First-principles data

compound & symmetry & system & theory & remark & result \\
\hline
Mg$_5$Rh$_4$Ga$_2$ (001) surface & P$\bar{1}$ & slab thickness = 14.9 Å & optB86b-vdW & - & workfunction 4.51 eV \\
Ag$_4$In (10$\bar{1}$1) surface & R$\bar{3}$m & slab thickness = 7.7 Å & mBEEF & - & workfunction 4.10 eV \\
Sc$_2$TaNbO$_8$ & I$\bar{4}$ & - & GGA-PBEsol & - & electron band mass 2.56 m₀ \\
TaZn$_7$ & Fm$\bar{3}$m & - & AM05 & - & electronic density of states near the Fermi level (within about 0.4 eV) 0.338 states/eV per atom \\
MnPt$_2$Zn$_8$ (010) surface & Immm & slab thickness = 10.5 Å & HISS & not the ground state & total magnetic moment per atom 0.39 μB per atom \\
AgHgSI & Pmma & - & HSE & - & theoretical largest energy gap near the Fermi level 2.284 eV; theoretical highest occupied to lowest unoccupied eigenvalue gap 2.284 eV \\
2H-molybdenum disulfide & - & Pd$_{\mathrm{Mo}}$ defect, 1 out of 18 & HSE06+D3(BJ) & - & theoretical largest energy gap near the Fermi level 0.300 eV; theoretical highest occupied to lowest unoccupied eigenvalue gap 0.179 eV \\
CaCuO$_2$ (001) surface & Cmcm & slab thickness = 3.8 Å & r2SCAN+D3(BJ)-ATM & - & CBM depth below vacuum 4.15 eV \\
InAsS$_3$ & - & Ti$_{\mathrm{As}}$ defect in a sheet, 1 out of 4 & MACE-MPA-0 (machine-learned potential) & - & ΔE$_{sub}$ -2.98 eV \\
Ba$_2$Cu$_3$NiP$_8$ & P$\bar{4}$m2 & - & PET-OMat-S (machine-learned potential) & - & volume 18.9 Å3/atom \\
RuPt2CuAl8 & P422 & Co substituting for Pt (next to 8 Al and 2 Cu), 1 in 8 & HSE & doubtful: the cells may differ in a second way, such as a distortion that only some of them made, so their differences needn't come from the stated change & electronic density of states near the Fermi level (within about 0.4 eV) 0.302 states/eV per atom \\
AgInS2 & R3m & neutral Ag interstitial, 28-atom cell, from the pure elements & r²SCAN & - & energy of formation 0.58 eV \\